DFT results

r²SCAN+rVV10 predicts that polar orthorhombic (Pca21) Hf0.75Zr0.25O2 with Mg on 6.25% of the cation sites and compensating vacancies on 3.12% of the O sites (stress-free, one quasi-random Hf23Zr7Mg2O62 cell, uniform polarization reversal through the tetragonal structure) (remark: this method missed its lab check; real films switch at far lower fields) has an intrinsic coercive field from the maximum slope of the switching path, forward of 11.3 MV/cm and an E_c (intrinsic, max. path slope, backward) of 10.9 MV/cm.